First-principles data

Rb2CoSe2 (Ibam) by HSE06 → calculated minimum direct band gap 3.44 eV, calculated band-gap energy (incl. SOC) 3.31 eV
Y3AlO6 (Pnma) by HSE06 → calculated minimum direct band gap 5.99 eV, calculated density 4.55 g/cc, ΔE vs. competing phases 51 meV atom⁻¹
LuNb3O6 (P63/mcm) by r²SCAN → calculated minimum direct band gap 1.49 eV
KNa13Ra7Ba14Hg7As14S14 (P3) by HSE06 → calculated minimum direct band gap 1.73 eV
AgNiF3 (Pnma) by r²SCAN → calculated minimum direct band gap 2.10 eV
Ca2BiVO6 (Cmc21) by HSEsol → calculated minimum direct band gap 4.24 eV, calculated band-gap energy (incl. SOC) 4.03 eV, calculated density 5.05 g/cc, ΔE vs. competing phases -41 meV atom⁻¹
SmI3 (Cmcm) by HSE06 (remark: 4f levels left out) → calculated minimum direct band gap 2.70 eV, calculated band-gap energy (incl. SOC) 2.31 eV
NaSr5GeSe5 (P2) by HSE06 → calculated minimum direct band gap 0.81 eV, calculated band-gap energy (incl. SOC) 0.46 eV
MnSnAs2 (I-42d) by HSE06+D3 → calculated minimum direct band gap 1.66 eV, calculated density 5.24 g/cc
YSn2O3Cl (P4/nmm) by HSE06 → calculated minimum direct band gap 2.54 eV
BaCN2 (R-3m) by HSE06 → calculated minimum direct band gap 5.08 eV
Mg4Cd4Zn7GeSe16 (P1) by HSEsol → calculated minimum direct band gap 1.95 eV, calculated band-gap energy (incl. SOC) 1.25 eV, calculated density 4.88 g/cc, ΔE vs. competing phases 55 meV atom⁻¹
Ag3CrF6 (R-3c) by HSE06 → calculated minimum direct band gap 3.54 eV
Bi3CuGe5MoO18 (P1) by r2SCANh → calculated minimum direct band gap 1.82 eV, calculated band-gap energy (incl. SOC) 1.74 eV, calculated density 5.34 g/cc, ΔE vs. competing phases 117 meV atom⁻¹
Na4Ga3Ge3O12(OH) (P63) by HSE06 → calculated minimum direct band gap 3.56 eV, calculated band-gap energy (incl. SOC) 3.54 eV
ThZrO4 (P2/c) by r2SCAN0 → calculated minimum direct band gap 7.30 eV, calculated band-gap energy (incl. SOC) 7.14 eV, calculated density 7.97 g/cc, ΔE vs. competing phases 42 meV atom⁻¹
KTh2(AsO4)3 (C2/c) by HSE06 → calculated minimum direct band gap 6.19 eV
La2Mo3S12 (P-421m) by HSE06 → calculated minimum direct band gap 1.69 eV
SrCa2AlO4F (I4/mcm) by HSE06 → calculated minimum direct band gap 6.91 eV
AlBH4 (F-43m) by HSE06 → calculated minimum direct band gap 3.47 eV
Ba2CdTe3 (Pnma) by HSE06 → calculated minimum direct band gap 2.16 eV, calculated band-gap energy (incl. SOC) 1.90 eV
BaTi2O5 (C2) by HSE06 → calculated minimum direct band gap 4.21 eV
monoclinic LaTaO4 by HSE06 → calculated minimum direct band gap 5.16 eV
LuMg2O2(BO3) (Pbam) by HSE06 → calculated minimum direct band gap 6.25 eV